| Crystal | Symmetry | Case | Method | Remark | (2+/3+) triple donor level above the valence band [eV] |
|---|---|---|---|---|---|
| Mg3MoN4 | Pmn2_1 | N self-interstitial | r2SCAN with HSE06 band edges | further charges may be stable | 0.30 |